{"compound": "first intermediate (IM1) of the aqueous In(OH)2(H2O)-PH2 + HBr reaction (In–P cleavage, InP cluster model)", "system": "3 further explicit waters, etchant at 1 mol/L, its parts already together, a path on which the metal first binds the new group; at this point: with the bond whole and a new group other than water on the metal", "method": "ωB97M-V/SMD//B3LYP-D4", "In-P Wiberg bond order (bond to the leaving group)": 0.90, "intrinsic atomic orbital charge on the central In [e]": 1.15, "intrinsic atomic orbital charge on the leaving P [e]": -0.27, "In-Br Wiberg bond order (new bond)": 0.73}
{"compound": "the first transition state in the aqueous oxidation of the In-P bond of In(OH)2(H2O)-PH2 (a cluster model of InP) by H2O2", "system": "4 further explicit waters, etchant at 1 mol/L, multistep oxidation; at this point: P-O forms, O-O breaks and 2 H transfers", "method": "ωB97M-V/SMD//B3LYP-D4", "remark": "probably too high, as this functional overestimates saddles with a long O-O bond", "In-P Wiberg bond order (bond to the leaving group)": 0.81, "intrinsic atomic orbital charge on the central In [e]": 1.36, "intrinsic atomic orbital charge on the leaving P [e]": -0.07}